Relaxed structures from a DFT study of AlH2(N(CH3)3) adsorbed on Al/Ru-terminated RuAl(110)

They can include metastable forms and reference structures, such as a clean host or a free molecule. Learned potentials proposed many of the starting structures, and made any amorphous part.

A slab (Al33C3H11NRu32), relaxed in rev-vdW-DF2 with the first 32 atoms held:
80
Lattice="10.3674 0 0 -3.4558 9.7744 0 0 0 25" pbc="T T F"
Ru 0.864 1.222 6
Al 3.456 1.222 6
Ru 6.048 1.222 6
Al 8.639 1.222 6
Al 0 3.665 6
Ru 2.592 3.665 6
Al 5.184 3.665 6
Ru 7.776 3.665 6
Ru -0.864 6.109 6
Al 1.728 6.109 6
Ru 4.32 6.109 6
Al 6.912 6.109 6
Al -1.728 8.553 6
Ru 0.864 8.553 6
Al 3.456 8.553 6
Ru 6.048 8.553 6
Al 0 0 8.116
Ru 2.592 0 8.116
Al 5.184 0 8.116
Ru 7.776 0 8.116
Ru -0.864 2.444 8.116
Al 1.728 2.444 8.116
Ru 4.32 2.444 8.116
Al 6.912 2.444 8.116
Al -1.728 4.887 8.116
Ru 0.864 4.887 8.116
Al 3.456 4.887 8.116
Ru 6.048 4.887 8.116
Ru -2.592 7.331 8.116
Al 0 7.331 8.116
Ru 2.592 7.331 8.116
Al 5.184 7.331 8.116
Ru 0.868 1.224 10.21
Al 3.455 1.222 10.22
Ru 6.043 1.22 10.208
Al 8.64 1.22 10.219
Al -0.003 3.668 10.204
Ru 2.591 3.661 10.21
Al 5.178 3.659 10.204
Ru 7.757 3.665 10.213
Ru -0.87 6.127 10.213
Al 1.729 6.109 10.219
Ru 4.329 6.1 10.22
Ru 6.06 8.547 10.22
Al -1.724 8.561 10.203
Ru 0.865 8.557 10.208
Al 3.459 8.551 10.2
Al 6.913 6.108 10.256
Al 5.156 0.02 12.343
Al 10.328 0.023 12.349
Al 1.75 2.428 12.348
Al 6.945 2.417 12.344
Ru -0.834 2.451 12.306
Ru 4.321 2.45 12.295
Al -1.711 4.876 12.253
Ru 0.868 4.857 12.305
Al 3.422 4.916 12.35
Al 0.036 7.308 12.343
Al 5.195 7.324 12.303
Ru 2.598 7.367 12.3
Ru -0.87 9.772 12.295
Ru 4.288 9.757 12.3
Ru 5.989 4.806 12.441
Ru -2.535 7.415 12.44
H 5.712 4.625 14.108
H -2.453 7.738 14.106
Al 7.071 5.998 14.158
H -0.704 5.568 15.634
H 8.175 3.648 15.688
N 7.588 5.651 16.076
H -1.308 7.186 16.076
H 6.476 3.842 16.191
C -1.382 6.116 16.305
C 7.501 4.191 16.366
H 6.723 7.477 16.719
H 5.622 6.063 16.76
C 6.649 6.405 16.948
H 7.793 4.008 17.413
H -1.102 5.929 17.356
H 6.901 6.238 18.009

A slab (Al33C3H11NRu32), relaxed in rev-vdW-DF2 with the first 32 atoms held:
80
Lattice="10.3674 0 0 -3.4558 9.7744 0 0 0 25" pbc="T T F"
Ru 0.864 1.222 6
Al 3.456 1.222 6
Ru 6.048 1.222 6
Al 8.639 1.222 6
Al 0 3.665 6
Ru 2.592 3.665 6
Al 5.184 3.665 6
Ru 7.776 3.665 6
Ru -0.864 6.109 6
Al 1.728 6.109 6
Ru 4.32 6.109 6
Al 6.912 6.109 6
Al -1.728 8.553 6
Ru 0.864 8.553 6
Al 3.456 8.553 6
Ru 6.048 8.553 6
Al 0 0 8.116
Ru 2.592 0 8.116
Al 5.184 0 8.116
Ru 7.776 0 8.116
Ru -0.864 2.444 8.116
Al 1.728 2.444 8.116
Ru 4.32 2.444 8.116
Al 6.912 2.444 8.116
Al -1.728 4.887 8.116
Ru 0.864 4.887 8.116
Al 3.456 4.887 8.116
Ru 6.048 4.887 8.116
Ru -2.592 7.331 8.116
Al 0 7.331 8.116
Ru 2.592 7.331 8.116
Al 5.184 7.331 8.116
Ru 0.868 1.224 10.21
Al 3.456 1.222 10.22
Ru 6.044 1.219 10.208
Al 8.64 1.22 10.219
Al -0.003 3.668 10.203
Ru 2.591 3.661 10.21
Al 5.178 3.659 10.203
Ru 7.758 3.665 10.212
Ru -0.869 6.127 10.213
Al 1.73 6.109 10.22
Ru 4.329 6.099 10.22
Ru 6.06 8.547 10.22
Al -1.724 8.56 10.204
Ru 0.865 8.557 10.209
Al 3.459 8.55 10.2
Al 6.912 6.108 10.256
Al 5.157 0.02 12.343
Al 10.33 0.021 12.349
Ru -0.833 2.45 12.304
Al 1.75 2.428 12.348
Al 6.946 2.417 12.341
Ru 4.321 2.45 12.296
Al -1.712 4.875 12.251
Ru 0.867 4.856 12.306
Al 3.421 4.916 12.35
Al 0.037 7.308 12.344
Al 5.194 7.322 12.304
Ru 2.599 7.367 12.301
Ru -0.869 9.771 12.295
Ru 4.289 9.756 12.3
Ru 5.988 4.805 12.442
Ru -2.534 7.412 12.44
H 5.732 4.604 14.11
H -2.456 7.739 14.105
Al 7.07 5.999 14.159
H 8.585 3.809 15.552
H -0.728 5.99 15.746
H 6.858 3.611 15.949
N 7.579 5.608 16.073
C 7.78 4.138 16.226
H -1.665 7.397 16.309
C -1.526 6.315 16.427
H 5.546 5.538 16.67
H 6.324 7.145 16.825
C 6.469 6.063 16.951
H 8.05 3.913 17.271
H -1.253 6.078 17.468
H 6.709 5.848 18.005

A slab (Al33C3H11NRu32), relaxed in rev-vdW-DF2 with the first 32 atoms held:
80
Lattice="10.3674 0 0 -3.4558 9.7744 0 0 0 25" pbc="T T F"
Ru 0.864 1.222 6
Al 3.456 1.222 6
Ru 6.048 1.222 6
Al 8.639 1.222 6
Al 0 3.665 6
Ru 2.592 3.665 6
Al 5.184 3.665 6
Ru 7.776 3.665 6
Ru -0.864 6.109 6
Al 1.728 6.109 6
Ru 4.32 6.109 6
Al 6.912 6.109 6
Al -1.728 8.553 6
Ru 0.864 8.553 6
Al 3.456 8.553 6
Ru 6.048 8.553 6
Al 0 0 8.116
Ru 2.592 0 8.116
Al 5.184 0 8.116
Ru 7.776 0 8.116
Ru -0.864 2.444 8.116
Al 1.728 2.444 8.116
Ru 4.32 2.444 8.116
Al 6.912 2.444 8.116
Al -1.728 4.887 8.116
Ru 0.864 4.887 8.116
Al 3.456 4.887 8.116
Ru 6.048 4.887 8.116
Ru -2.592 7.331 8.116
Al 0 7.331 8.116
Ru 2.592 7.331 8.116
Al 5.184 7.331 8.116
Ru 0.864 1.217 10.21
Al 3.45 1.215 10.204
Ru 6.029 1.221 10.213
Al 8.636 1.224 10.203
Al 0.002 3.665 10.219
Ru 2.601 3.656 10.22
Ru 7.77 3.683 10.213
Ru -0.863 6.114 10.208
Al 1.731 6.107 10.2
Ru 4.332 6.104 10.22
Al 6.916 6.117 10.203
Al -1.728 8.553 10.22
Ru 0.86 8.55 10.209
Al 3.457 8.551 10.22
Ru 6.051 8.555 10.21
Al 5.185 3.665 10.256
Ru 2.593 0.006 12.295
Ru 7.805 0.008 12.306
Al 6.928 2.433 12.253
Ru 9.507 2.412 12.305
Al 1.695 2.472 12.349
Al -1.691 4.864 12.342
Ru 0.87 4.923 12.3
Al 3.467 4.88 12.303
Al -0.028 7.35 12.343
Ru 2.56 7.313 12.3
Ru 7.77 7.327 12.296
Al 5.145 7.354 12.349
Al 1.761 9.748 12.345
Al -3.434 9.759 12.348
Ru 4.261 2.362 12.44
Ru 6.105 4.971 12.441
H 3.978 2.178 14.104
H 6.203 5.285 14.108
Al 5.337 3.555 14.158
H 7.9 2.912 15.589
H 6.229 1.155 15.758
H 7.472 4.597 15.979
N 5.856 3.219 16.079
H 4.573 1.538 16.295
C 7.3 3.549 16.254
C 5.632 1.789 16.43
H 5.195 5.147 16.663
H 3.962 3.852 16.799
C 5.024 4.098 16.942
H 7.589 3.377 17.304
H 5.934 1.617 17.476
H 5.293 3.951 18.001

A slab (Al33C3H11NRu32), relaxed in rev-vdW-DF2 with the first 32 atoms held:
80
Lattice="10.3674 0 0 -3.4558 9.7744 0 0 0 25" pbc="T T F"
Ru 0.864 1.222 6
Al 3.456 1.222 6
Ru 6.048 1.222 6
Al 8.639 1.222 6
Al 0 3.665 6
Ru 2.592 3.665 6
Al 5.184 3.665 6
Ru 7.776 3.665 6
Ru -0.864 6.109 6
Al 1.728 6.109 6
Ru 4.32 6.109 6
Al 6.912 6.109 6
Al -1.728 8.553 6
Ru 0.864 8.553 6
Al 3.456 8.553 6
Ru 6.048 8.553 6
Al 0 0 8.116
Ru 2.592 0 8.116
Al 5.184 0 8.116
Ru 7.776 0 8.116
Ru -0.864 2.444 8.116
Al 1.728 2.444 8.116
Ru 4.32 2.444 8.116
Al 6.912 2.444 8.116
Al -1.728 4.887 8.116
Ru 0.864 4.887 8.116
Al 3.456 4.887 8.116
Ru 6.048 4.887 8.116
Ru -2.592 7.331 8.116
Al 0 7.331 8.116
Ru 2.592 7.331 8.116
Al 5.184 7.331 8.116
Ru 0.864 1.226 10.21
Al 3.459 1.219 10.203
Ru 6.066 1.222 10.212
Al 8.645 1.228 10.204
Al 0 3.665 10.22
Ru 2.588 3.663 10.21
Al 5.183 3.667 10.219
Ru 7.78 3.668 10.208
Ru -0.865 6.105 10.209
Al 1.724 6.101 10.204
Ru 4.308 6.115 10.22
Al 6.908 6.111 10.2
Ru 0.869 8.535 10.213
Al -1.73 8.553 10.22
Ru 6.038 8.562 10.22
Al 3.455 8.554 10.256
Ru 2.589 0.031 12.306
Al 5.167 0.012 12.251
Ru 4.289 2.437 12.305
Ru 9.502 2.437 12.295
Al 1.706 2.459 12.348
Al 6.878 2.47 12.342
Al -1.701 4.868 12.343
Ru 0.869 4.89 12.296
Al 3.493 4.866 12.349
Ru 6.078 4.905 12.3
Al 5.173 7.339 12.304
Ru 7.769 7.295 12.301
Al -0.037 7.353 12.344
Al -3.421 9.746 12.35
Ru 7.835 0.082 12.442
Ru 2.534 7.249 12.44
H 8.093 0.278 14.111
H 2.457 6.921 14.105
Al 3.295 8.663 14.159
H 5.262 1.096 15.557
H 0.715 8.707 15.727
H 6.989 1.264 15.967
N 2.78 9.052 16.072
C 6.057 0.75 16.234
H 1.625 7.28 16.286
C 1.503 8.363 16.411
H 4.809 9.085 16.684
H 4.004 7.489 16.819
C 3.876 8.572 16.953
H 5.785 0.972 17.279
H 1.227 8.597 17.453
H 3.632 8.782 18.008

A slab (Al33C3H11NRu32), relaxed in rev-vdW-DF2 with the first 32 atoms held:
80
Lattice="10.3674 0 0 -3.4558 9.7744 0 0 0 25" pbc="T T F"
Ru 0.864 1.222 6
Al 3.456 1.222 6
Ru 6.048 1.222 6
Al 8.639 1.222 6
Al 0 3.665 6
Ru 2.592 3.665 6
Al 5.184 3.665 6
Ru 7.776 3.665 6
Ru -0.864 6.109 6
Al 1.728 6.109 6
Ru 4.32 6.109 6
Al 6.912 6.109 6
Al -1.728 8.553 6
Ru 0.864 8.553 6
Al 3.456 8.553 6
Ru 6.048 8.553 6
Al 0 0 8.116
Ru 2.592 0 8.116
Al 5.184 0 8.116
Ru 7.776 0 8.116
Ru -0.864 2.444 8.116
Al 1.728 2.444 8.116
Ru 4.32 2.444 8.116
Al 6.912 2.444 8.116
Al -1.728 4.887 8.116
Ru 0.864 4.887 8.116
Al 3.456 4.887 8.116
Ru 6.048 4.887 8.116
Ru -2.592 7.331 8.116
Al 0 7.331 8.116
Ru 2.592 7.331 8.116
Al 5.184 7.331 8.116
Ru 0.876 1.216 10.22
Al 3.46 1.229 10.204
Ru 6.048 1.227 10.208
Al 8.643 1.22 10.2
Al 0.001 3.664 10.219
Ru 2.596 3.667 10.21
Al 5.184 3.666 10.22
Ru 7.772 3.663 10.208
Ru -0.882 6.108 10.212
Al 1.725 6.111 10.203
Ru 4.32 6.105 10.21
Al 6.906 6.103 10.204
Ru 6.057 8.543 10.22
Ru 0.859 8.57 10.212
Al 3.458 8.553 10.219
Al -1.727 8.552 10.257
Al 0.018 7.318 12.249
Ru 7.783 0.035 12.3
Ru 4.314 2.441 12.296
Ru 9.473 2.425 12.3
Al 1.69 2.466 12.35
Al 6.884 2.463 12.343
Al -1.694 4.861 12.343
Ru 0.894 4.894 12.305
Al 3.478 4.872 12.348
Ru 6.049 4.893 12.296
Ru 2.596 7.3 12.305
Al 5.151 7.359 12.35
Al -3.444 9.766 12.304
Al 1.765 9.752 12.343
Ru 2.65 0.083 12.441
Ru 7.718 7.25 12.442
H 2.727 0.4 14.11
H 7.447 7.071 14.113
Al -1.558 8.434 14.159
H -0.339 6.091 15.605
H 1.062 8.074 15.605
H -2.043 6.194 16.119
N -1.01 8.052 16.063
H 0.395 9.648 16.111
C -1.033 6.581 16.303
C 0.368 8.567 16.3
H 1.507 0.041 16.775
H 7.38 8.354 16.773
C -1.975 8.734 16.966
H -0.728 6.375 17.342
H 0.664 8.355 17.341
H -1.707 8.543 18.019
